Calculated properties

## bare rutile TiO2(110), ordered monolayer of the thiol C7H8S (R-SH → RS* + H*, R = benzyl, H* on a surface anion), 3.49 molecules/nm², 2 per cell
optB88-vdW on rev-vdW-DF2 geometries results
remark: not checked against measurements; sensitive to the slab's thickness; protons moved, so the layer isn't quite the equation's product
reaction energy per molecule (from the uncoated surface and the gas, negative if favourable): -1.49 eV